Calculated properties

Calculations on a Ba dopant on an Al site (BaAl) in InAlP2 in P-4m2 with DD-RSH-CAM yield a shortest Ba–P bond length, q = +2 of 3.00 Å, a Δr(Ba) from the lattice site, q = +2 of 0.86 Å, a shortest Ba–P bond length, q = 0 of 2.89 Å, a Δr(Ba) from the lattice site, q = 0 of 0.64 Å, a shortest Ba–P bond length, q = -1 of 2.93 Å and a Δr(Ba) from the lattice site, q = -1 of 0.60 Å.